DFT results

With r2SCAN0, we obtain for Na2BeGeSb2 [P3m1, No. 156] a threshold energy for strong absorption (10 per micrometer) of 2.432 eV, a reflectance at 589 nm of 31.90 %, a refractive index at 589 nm of 3.595, an extinction coefficient κ (λ = 589 nm) of 0.009, a refractive index at 193 nm of 1.559 and an extinction coefficient κ (λ = 193 nm) of 2.674.